Formula  Symmetry  Method  Remark  Mixing enthalpy with respect to R3m V$_2$GaC and R3m V$_2$GaB [meV atom⁻¹]
V8Ga4BC3  R3m  WC  doubtful: it includes the strain energy of another functional's geometry  -6.195